Simulation summary

compound & symmetry & system & method & remark & magnetic moment [Bohr magnetons per atom] \\
\hline
Cu4Ni3Pt & P2/m & - & PBEsol & - & 0.0 \\
CrF6Mn & R-3 & - & vdW-DF-cx & - & 0.1 \\
Ti2CoAl5 & P4/mmm & - & PBEsol & - & 0.1 \\
PdCrSe4 & P2/m & spins alternating (010) planes & HSE06 & - & 0.0 \\
Np2Rh2In & P4/mbm & - & WC+SOC & - & 1.2 \\
Co5Ni3Cu2 & Amm2 & - & optPBE-vdW & - & 1.0 \\
D019 Fe3Ga & - & parallel spin alignment & HSE06 & - & 2.0 \\
CoNi2Pt2Rh & P1 & lattice parameters set to RhCoNi2Ag2 values & PBEsol & - & 0.8 \\
stannite-type CuInMn2Se4 & - & - & MS-PBEl & - & 0.0 \\
Cu8V & I4/mmm & ε_[001] = +3%, uniaxial & PBEsol & not the ground state & 0.3 \\
high-temperature trivanadium pentoxide & C2/c & at a pressure of 5 GPa & r²SCAN & - & 0.6 \\
Sc2MnTeO8 & Cmmm & spins ferromagnetic & TPSSh & - & 0.2 \\
MnSe3V & P2_1/m & +2.25% (001) biaxial strain & HSE06 & - & 0.0 \\
Fe6CoNi & P-6m2 & - & PBEsol+SOC & - & 2.2 \\
SSeV & R-3m & lattice parameters set to TaSeS values & r2SCAN+D3(BJ) & - & 0.3 \\
half-Heusler BiNdNi & - & - & LDA+U & - & 1.1 \\
UAuCu4 & F-43m & +2.4% uniaxial strain along [001], other dimensions held & LDA & not the ground state & 0.2 \\
Al5Co2Ir2Ni & C2/m & - & r²SCAN & - & 0.2 \\
CuMnPdPt & F-43m & - & HSE06 & not the ground state & 1.2 \\
CsGdS2 & P63/mmc & - & DSH & - & 1.8 \\
Au6MnTi & C2/m & - & r²SCAN & - & 0.6 \\
CrCs2H6Li & P-3m1 & opposite spins on successive (10-11) layers & r²SCAN & - & 0.0 \\
Mg7MnO8 & P4/mmm & +1% strain along the [110] axis, no transverse cell relaxation & HSE06 & - & 0.3 \\
Co5Mn2Ni3 & Amm2 & - & PBEsol & - & 0.7 \\